Calculated properties

| compound | symmetry | case | method | remark | result |
|---|---|---|---|---|---|
| Ge2STe3 | Cm | +0.8% equibiaxial strain in (001) | rVV10 | doubtful: a label or description may not fit the structure that was computed | lowest optical phonon frequency at Γ (imaginary shown as negative) 45.09 cm-1 |
| Al2TeSe4 | I4/m | at 1.5 GPa | DFT (PBEsol) | - | lowest optical phonon frequency at Γ (imaginary shown as negative) 95.40 cm-1; κ_l,avg (300 K) 4.692 W/(m K); κ_ph(300 K) perpendicular to the c axis 4.167 W/(m K); lattice thermal conductivity parallel to c (300 K) 5.742 W/(m K); Tr(κ_L)/3 at 300 K with zero isotopic mass variance 4.822 W/(m K) |
| BaSr3S4 | P4/mmm | - | HSE06 hybrid DFT | - | lowest optical phonon frequency at Γ (imaginary shown as negative) 54.85 cm-1 |
| Ta3Pt4Cu | Pmmm | with the lattice vectors of Ta3Ru4Cu | DFT (PBEsol) | - | lowest optical phonon frequency at Γ (imaginary shown as negative) -111.6 cm-1 |
| HfTi2NbN4 | Pmm2 | - | DFT (PBEsol) | - | lowest optical phonon frequency at Γ (imaginary shown as negative) 175.4 cm-1; λ_ep 0.465; electron mean free path (EMFP) at 300 K 4.844 nm |
| OsSi2 | P4/mmm | - | DFT-LDA | - | lowest optical phonon frequency at Γ (imaginary shown as negative) 186.9 cm-1 |
| MoPt2-type WPt2 | - | uniaxial [100] strain of -2.25%, laterally clamped | DFT (PBEsol) | - | lowest optical phonon frequency at Γ (imaginary shown as negative) 116.1 cm-1 |
| SrPd2Sn2 | I4/mmm | - | rev-vdW-DF2 | - | lowest optical phonon frequency at Γ (imaginary shown as negative) -40.01 cm-1 |
| InBiO4 | P2/c | (001)-plane biaxial strain: +3%, cell clamped out of plane | DFT (PBEsol) | - | lowest optical phonon frequency at Γ (imaginary shown as negative) 97.88 cm-1 |
| KPd2H | Fd-3m | - | optB88-vdW | - | lowest optical phonon frequency at Γ (imaginary shown as negative) 55.85 cm-1 |
| Au3Cu | I4/mmm | -1.2% biaxial strain in the (100) plane | PET-OMAD-S (machine-learned potential) | - | lowest optical phonon frequency at Γ (imaginary shown as negative) 83.84 cm-1 |
| gamma-TiCu | P4/nmm | +2.4% biaxial strain in the (100) plane | DFT-LDA | - | lowest optical phonon frequency at Γ (imaginary shown as negative) 190.3 cm-1 |
| Ga3BNP3 | Cm | - | MACE-MPA-0 (machine-learned potential) | - | lowest optical phonon frequency at Γ (imaginary shown as negative) 75.44 cm-1 |
| Ca2SbBr | P4/mmm | - | r2SCAN meta-GGA | - | lowest optical phonon frequency at Γ (imaginary shown as negative) 59.92 cm-1 |
| InGa3P3As | Amm2 | -1% strain applied along the [001] axis | MACE-MPA-0+D3(BJ) (machine-learned potential) | - | lowest optical phonon frequency at Γ (imaginary shown as negative) 63.43 cm-1 |
| In7NP6 | I-4m2 | - | HSE06 hybrid DFT | - | lowest optical phonon frequency at Γ (imaginary shown as negative) 43.53 cm-1 |